Simulation summary

| crystal | case | theory | remark | result |
|---|---|---|---|---|
| Si vacancy with added 2 H near the interface of Si4O5N2 on Si(001) | z = 3.4 Å into Si, with z = 0 at interface 1 | HSE06 | one site in one model | integrated spin density in charge state +1 1 Bohr magnetons; largest local magnetic moment by Hirshfeld analysis, on Si, charge state +1 0.38 Bohr magnetons |
| O_i near the SiO2/4H-SiC interface on the polar c-plane faces | 2.2 Å into the 4H-SiC from interface 2, the C face, (000-1), of 4H-SiC against SiO2, bonded to 3 Si at charge +2, bonded to 1 C + 2 Si at charge -2 | HSE06 | one site in one model; involves a charge that breaks a bond of the interface's own; the defect moves or rebonds away from this site; its depth differs with its charge | integrated spin density in charge state +1 1 Bohr magnetons; shortest interatomic distance from the O atom to a bonded neighbour, Si, charge state +1 1.715 Å; Q(O) from IAO analysis, charge state +1 -0.80 e; largest local magnetic moment by Hirshfeld analysis, on C, charge state +1 0.43 Bohr magnetons |
| V_Ga near the interface of pseudomorphic Al0.25Ga0.75N on GaN(0001) | Al0.25Ga0.75N side of interface 2, which is the N-polar (000-1) face of GaN, 6.1 Å in, 4 N nearest neighbours | HSE06 | one site in one model; a broken-symmetry spin state | integrated spin density in charge state +1 0.00 Bohr magnetons; d_min(N–N) across the vacancy, q = +1 3.59 Å; largest local magnetic moment by Hirshfeld analysis, on N, charge state +1 0.75 Bohr magnetons |
| C on Ga's site with added H near the interface of Si3N4 on the polar faces of GaN | 3.7 Å deep in GaN, interface 1, Ga-face (0001) GaN/Si3N4 | HSE06 | one site in one model; the passivant doesn't stay bonded at the defect | integrated spin density in charge state +1 1 Bohr magnetons; largest local magnetic moment by Hirshfeld analysis, on C, charge state +1 0.48 Bohr magnetons |
| single P atom on a freestanding 1H-WS2 monolayer with one S vacancy in the top surface | final site for approach from above | HSE06-D3(BJ) on r2SCAN+rVV10 geometries | - | total magnetization 1 Bohr magnetons; calculated zone-center energy gap in a periodic sheet of 80 atoms 0.44 eV |
| normal Si-Si linkage near the interface of Si-lattice-matched strained Si0.75Ge0.25(001) with SiO2 | 1.5 Å into Si0.75Ge0.25 from interface no. 1, site having 1 O and 3 Si atoms as bonding partners | HSE06 | one site in one model | integrated spin density in charge state +2 0.00 Bohr magnetons; shortest distance across the site, Si-Si (charge state +2) 3.06 Å |
| interstitial H near the interface of orthorhombic HfO2(100) on amorphous SiO2 | 0.9 Å into the amorphous SiO2 from interface 1, bonded to 1 O at charge +1, bonded to 1 Si at charge -1 | HSE06 | one site in one model | integrated spin density in charge state +1 0.00 Bohr magnetons; shortest interatomic distance from the H atom to a bonded neighbour, O, charge state +1 0.966 Å; Q(H) from IAO analysis, charge state +1 0.42 e |
| As dangling bond (backed by two Ga) with S in place of the As near the interface of Al2O3 on As-terminated GaAs(001) | at a depth of 0.7 Å in GaAs, measured from interface 1 between its upper As-terminated (001) face and Al2O3 | HSE06 | one site in one model | integrated spin density in charge state +2 0.00 Bohr magnetons; shortest interatomic distance from the S atom to a bonded neighbour, As, charge state +2 2.349 Å; Q(S) from IAO analysis, charge state +2 -0.20 e |
| O-vacancy complex with 2 N in place of 2 neighboring O, near the interface between amorphous SiO2 and the amorphous InGaZnO4 beneath it | 1.6 Å into the a-SiO2 from interface 1 | HSE06 | one site in one model | integrated spin density in charge state 0 0.00 Bohr magnetons |
| a Si vacancy with added 4 H near the interface of Si3N4 on Si(001) | 1.2 Å into the Si from interface 1 | HSE06 | one site in one model; its depth differs with its charge | integrated spin density in charge state +2 0.00 Bohr magnetons |
| interstitial O in the near-interface region of the Al2O3/As-terminated In0.5Ga0.5As(001) system | 0.2 Å into the In0.5Ga0.5As from interface 1, the upper As-terminated (001) face of In0.5Ga0.5As against Al2O3, bonded to 1 Al + 1 As at charge +2, bonded to 1 Al + 1 As at charge 0 | HSE06 | one site in one model | integrated spin density in charge state 0 0.00 Bohr magnetons; shortest interatomic distance from the O atom to a bonded neighbour, Al, charge state 0 1.714 Å; Q(O) from IAO analysis, charge state 0 -0.87 e |
| O vacancy near the amorphous SiO2/β-Ga2O3(-201) interface | 2.9 Å from interface 1 on the β-Ga2O3 side, 4-fold Ga-coordinated site | HSE06 | one site in one model | integrated spin density in charge state +2 0.00 Bohr magnetons; d_min(Ga–Ga) across the vacancy, q = +2 3.33 Å |
| interface-adjacent H interstitial in the Al2SiO5/GaN(0001) heterostructure | amorphous Al2SiO5 side of interface 1, 5.0 Å in, GaN Ga face (0001), bonds to 1 O when q = +1, to 1 Si when q = -1 | HSE06 | one site in one model | integrated spin density in charge state +1 0.00 Bohr magnetons; shortest interatomic distance from the H atom to a bonded neighbour, O, charge state +1 0.986 Å; Q(H) from IAO analysis, charge state +1 0.37 e |
| one N atom on free-standing graphene with a 21.8° tilt boundary of pentagons and heptagons | at the transition state for passing through | RPBE-D3(0) on r2SCAN+rVV10 geometries | bonds of the sheet break open | total magnetization 0.86 Bohr magnetons |
| missing O atom with 2 H atoms added, near the boundary of amorphous ZrO2 on amorphous SiO2 | 0.3 Å into the a-ZrO2 from interface 1 | HSE06 | one site in one model; the passivant doesn't stay bonded at the defect | integrated spin density in charge state +4 0.00 Bohr magnetons |
| Si vacancy with added H near the interface of pseudomorphic Si0.5Ge0.5 on Si(001) | z = 3.4 Å into Si, with z = 0 at interface 1 | HSE06 | one site in one model | integrated spin density in charge state -2 1 Bohr magnetons; shortest interatomic distance from the H atom to a bonded neighbour, Si, charge state -2 1.491 Å; Q(H) from IAO analysis, charge state -2 -0.06 e; largest local magnetic moment by Hirshfeld analysis, on Si, charge state -2 0.21 Bohr magnetons |
| O dangling bond on a single Si with the O exchanged for F, near the interface of amorphous SiO2 deposited on monolayer MoS2 | 1.5 Å into the a-SiO2 from interface 1 | HSE06+D3(BJ) | one site in one model | integrated spin density in charge state 0 0.00 Bohr magnetons; shortest interatomic distance from the F atom to a bonded neighbour, Si, charge state 0 1.586 Å; Q(F) from IAO analysis, charge state 0 -0.55 e |
| interstitial O near the interface of HfO2 on Si(001) | 0.6 Å into the Si from interface 2, the lower (001) face of Si against HfO2, bonded to 2 Si at charge 0, bonded to 1 Hf + 1 Si at charge -2 | HSE06 | one site in one model | integrated spin density in charge state 0 0.00 Bohr magnetons; shortest interatomic distance from the O atom to a bonded neighbour, Si, charge state 0 1.620 Å; Q(O) from IAO analysis, charge state 0 -0.91 e |
| H_i near the SiO2/Si0.5Ge0.5(001) interface, Si0.5Ge0.5 strained to Si | site in a-SiO2 at 0.6 Å from interface no. 1, coordinated by 1 Si in the +1 state and by 1 Si in the -1 state | HSE06 | one site in one model | integrated spin density in charge state +1 0.00 Bohr magnetons; shortest interatomic distance from the H atom to a bonded neighbour, Si, charge state +1 1.465 Å; Q(H) from IAO analysis, charge state +1 -0.11 e |
| H_i close to the Si(001)–HfSiO4 boundary | 0.2 Å into the amorphous HfSiO4 from interface 2, the lower (001) face of Si against HfSiO4, bonded to 2 Si at charge +1, bonded to 1 Si at charge -1 | HSE06 | one site in one model | integrated spin density in charge state -1 0.00 Bohr magnetons; shortest interatomic distance from the H atom to a bonded neighbour, Si, charge state -1 1.480 Å; Q(H) from IAO analysis, charge state -1 -0.13 e |
| regular Ge-Ge bond with added H near the GeO2/Ge(001) interface (model 2) | z = 0.0 Å into Ge, with z = 0 at interface 1 | HSE06 | one site in one model | integrated spin density in charge state -1 0.00 Bohr magnetons; shortest interatomic distance from the H atom to a bonded neighbour, Ge, charge state -1 1.545 Å; Q(H) from IAO analysis, charge state -1 -0.08 e |
| N substituting for O near the a-Al2O3/a-InGaZnO4 interface | mixed Ga/In/Zn coordination (2/1/1), 6.6 Å inside a-InGaZnO4 from interface 2 | HSE06 | one site in one model | integrated spin density in charge state +4 1 Bohr magnetons; shortest interatomic distance from the N atom to a bonded neighbour, O, charge state +4 1.334 Å; Q(N) from IAO analysis, charge state +4 -0.01 e; largest local magnetic moment by Hirshfeld analysis, on N, charge state +4 0.50 Bohr magnetons |
| V_In–H complex near the a-HfO2/a-In2O3 interface | 0.8 Å into the a-In2O3 from interface 1 | HSE06 | one site in one model | integrated spin density in charge state 0 0.00 Bohr magnetons; shortest interatomic distance from the H atom to a bonded neighbour, O, charge state 0 0.985 Å; Q(H) from IAO analysis, charge state 0 0.39 e |
| one He atom on free-standing monolayer 1H-MoS2 with a vacancy of one Mo and all its six S neighbours | noncovalently adsorbed | rev-vdW-DF2 on r2SCAN+rVV10 geometries | - | total magnetization 6 Bohr magnetons |
| O interstitial near the amorphous HfO2/amorphous Al2O3 interface | host a-Al2O3, depth from interface 2: 5.1 Å, bonded neighbors: 2 O at q = +2, 3 Al at q = -2 | HSE06 | one site in one model; the defect moves or rebonds away from this site | integrated spin density in charge state -2 0.00 Bohr magnetons; shortest interatomic distance from the O atom to a bonded neighbour, Al, charge state -2 1.782 Å; Q(O) from IAO analysis, charge state -2 -0.89 e |
| As_Se in free-standing monolayer penta-PdSe2 | - | HSE06 | such sites, shapes and spins missed their lab check | total spin magnetization for charge state +1 0.0 Bohr magnetons; d_min(As–Se) in charge state +1 2.27 Å; net Bader charge of As in the +1 charge state 0.48 e; total spin magnetization for charge state 0 1 Bohr magnetons; d_min(As–Se) in charge state 0 2.34 Å; net Bader charge of As in the 0 charge state 0.32 e |
| substitutional Si at the Ga dangling-bond site (three N neighbours) near the interface between SiO2 and the polar faces of Al0.25Ga0.75N | 0.5 Å inside Al0.25Ga0.75N from interface 1, where its (0001) metal face meets SiO2 | HSE06 | one site in one model | integrated spin density in charge state -1 1 Bohr magnetons; shortest interatomic distance from the Si atom to a bonded neighbour, N, charge state -1 1.885 Å; Q(Si) from IAO analysis, charge state -1 0.73 e; largest local magnetic moment by Hirshfeld analysis, on Ga, charge state -1 0.53 Bohr magnetons |
| near-interface P_Si–H complex in HfO2/SiO2/Si0.75Ge0.25(001) with Si0.75Ge0.25 strained to Si | distance into Si0.75Ge0.25 from interface 1: 7.3 Å (upper (001) face of Si0.75Ge0.25, SiO2 overlayer) | HSE06 | one site in one model; the passivant doesn't stay bonded at the defect | integrated spin density in charge state +2 0.00 Bohr magnetons |
| interstitial H near the Si3N4/Al0.25Ga0.75N interfaces on both polar faces | interface 2: Si3N4 on N-face Al0.25Ga0.75N(000-1), distance into amorphous Si3N4: 0.1 Å, coordination at charge +1: 1 N, at charge -1: 1 Si | HSE06 | one site in one model | integrated spin density in charge state +1 0.00 Bohr magnetons; shortest interatomic distance from the H atom to a bonded neighbour, N, charge state +1 1.022 Å; Q(H) from IAO analysis, charge state +1 0.32 e |
| oxygen vacancy (V_O) close to the interface of indium-terminated InP(001) with Al2O3 | 1.1 Å into the amorphous Al2O3 from interface 1, the upper cation-terminated (001) face of InP against Al2O3, at a site bonded to 2 Al + 1 In | HSE06 | one site in one model | integrated spin density in charge state +2 0.00 Bohr magnetons; minimum Al-In distance across the vacancy (q = +2) 4.43 Å |
| O vacancy with added H near the interface of Al2O3 on InAs(001) terminated by In | 0.4 Å into the amorphous Al2O3 from interface 1, the upper cation-terminated (001) face of InAs against Al2O3 | HSE06 | one site in one model | integrated spin density in charge state +1 0.00 Bohr magnetons; shortest interatomic distance from the H atom to a bonded neighbour, Al, charge state +1 1.860 Å; Q(H) from IAO analysis, charge state +1 -0.23 e |
| (V_O + 2H) defect near the interface of orthorhombic Hf0.5Zr0.5O2(100) on an amorphous SiO2 layer | 1.8 Å from interface 1, on the orthorhombic Hf0.5Zr0.5O2 side | HSE06 | one site in one model | integrated spin density in charge state -2 0.00 Bohr magnetons |